First-principles data

AuCuSb [Pmm2] | PET-OMat-S (machine-learned potential) | shear modulus (VRH average) 15.10 GPa | E_Hill 42.94 GPa
SnPtS2Se2 [C2/m] | PBE+D3(BJ) | shear modulus (VRH average) 23.77 GPa | E_Hill 59.06 GPa | ν_H 0.242
In5P2As2Sb [I-4m2] | MACE-MPA-0+D3(BJ) (machine-learned potential) | shear modulus (VRH average) 21.35 GPa | E_Hill 57.25 GPa | single-crystal elastic constant C11 93.97 GPa | single-crystal elastic constant C12 34.62 GPa | single-crystal elastic constant C13 51.30 GPa | single-crystal elastic constant C33 76.17 GPa
ordered Mg0.25Cd0.25Zn0.5O [Pm] | DFT-PBE | shear modulus (VRH average) 34.49 GPa | E_Hill 94.00 GPa